DFT results

We ran PBEsol at r2SCAN's lattice on B on Be's site in wurtzite BeO (P63mc) (charge +1, C3v symmetry) and found that its mean B–O distance (defect B to 4 O neighbours) is 1.509 Å.